Simulation summary

Q: What does scalar-relativistic CCSD(T) give for an isolated neutral B–Ge atom pair (lowest state found, impact parameter b = 0, vs. Ecm) (remark: not checked against measurements)?
A: The r_min at 1 eV is 1.478 Å, the r_min at 3 eV is 1.393 Å, the r_min at 10 eV is 1.223 Å, the r_min at 30 eV is 0.995 Å, the r_min at 100 eV is 0.727 Å and the r_min at 300 eV is 0.527 Å.